First-principles data

BaCaBiBr [R-3m]
functional: r2SCAN
remark: doubtful
hole mass (harmonic mean over directions): 1.542 m_e

β-InSe [P63/mmc], neutral Se vacancy, 32-atom cell, Se-rich
functional: MACE-MPA-0 (machine-learned potential)
remark: doubtful: it includes the strain energy of another functional's geometry
formation energy: 2.10 eV

magnesium lead tin selenide (MgPbSnSe3) [P3m1], (11-20) slab, 8.3 Å film
functional: GLLB-SC
calculated band gap: 2.50 eV

ScSeS [P-1]
functional: PBEsol
volume: 20.4 Å³ per atom

potassium sodium scandium iodide (KNa2ScI6) [R3], neutral I monovacancy (V_{I}) (site 1 of 2), 30-atom cell, from the pure elements
functional: SevenNet-0 (machine-learned potential)
formation energy: 1.79 eV

Zr-Ta-Nb compound ZrTa3Nb4 [P4/mmm], neutral Ta monovacancy (V_{Ta}) (site 2 of 3), 32-atom cell, from the pure elements
functional: r²SCAN+D3(BJ)-ATM+SOC
remark: doubtful
formation energy: 2.73 eV

Ca3Ag3AsSb2 [P-62m], (10-10) slab, 6.3 Å film
functional: HSE06
remark: doubtful: it includes the strain energy of another functional's geometry
surface energy: 0.87 J/m²

Sr-Ca compound Sr5Ca2 [C2/c], (001) slab, 5.3 Å film
functional: v2-sregTM
density of states within about 0.2 eV of the Fermi level: 1.246 states/eV per atom

ordered Cd0.2Hg0.2Zn0.6Te [R3m]
functional: BEEF-vdW
calculated smallest direct gap: 0.358 eV

Hf2Ta3NbC6 [P-1], neutral Ta-on-Hf antisite, 24-atom cell, from the pure elements
functional: PBEsol
formation energy: 0.80 eV

ordered Mg0.5Hg0.25Zn0.25Se [I-42m]
functional: HSE06
calculated band gap: 2.16 eV

Ir-Co-Ni compound IrCo7Ni2 [C2/m], (110) slab, 9.8 Å film
functional: PBEsol
mean distance to the nearest neighbour: 2.383 Å
distance between the film's outermost nuclei: 8.996 Å
shortest distance between two atoms: 2.329 Å

baddeleyite-type ScOF, (010) slab, 5.1 Å film
functional: r2SCAN
ionization energy: 3.97 eV

Sn3Ge6Si [Cm], Al substituting for Ge (site 2 of 6), 1 in 18
functional: PBEsol
substitution energy: 0.20 eV

BaSbO3 [C2/m]
functional: OFR2
remark: doubtful
hole mass (harmonic mean over directions): 0.606 m_e

Sc-Pt-Ni-Ga compound ScPtNiGa [P63mc], (10-10) slab, 3.6 Å film
functional: PBEsol
work function: 3.83 eV

BaSr5Pd4Cd4 [C2]
functional: PET-OMat-S (machine-learned potential)
formation energy: -0.46 eV per atom

Mn-Fe compound MnFe7 [Cmmm], (100) slab, 4.2 Å film
functional: HSE06
work function: 3.54 eV

Cu3AsSe4 [Pmn21], (110) surface, 10.1 Å film
functional: LDA
remark: doubtful: it includes the strain energy of another functional's geometry
surface energy: 0.46 J/m²

SrCaMgPAs [Cmc21], neutral Ca vacancy, 60-atom cell, from the pure elements
functional: PBEsol
formation energy: 4.26 eV

ThTa2O7 [P-1], neutral O vacancy (site 7 of 7), 40-atom cell, from the pure elements
functional: r2SCAN
formation energy: 5.65 eV

ordered Ga0.5Al0.5N [Pca21]
functional: r2SCAN
lattice constant a: 5.447 Å
lattice constant b: 6.291 Å
lattice constant c: 5.091 Å
density: 4.749 g/cm³
mean distance to the nearest neighbour: 1.899 Å
shortest distance between two atoms: 1.881 Å

Al2Si2O7 [P21/c], (010) surface, 4.7 Å film
functional: rigid-ion Morse (force field)
surface energy: 1.41 J/m²

Ti-Nb-Au compound TiNbAu [P4/nmm]
functional: PET-MAD-S 1.6 (machine-learned potential)
formation energy: -0.31 eV per atom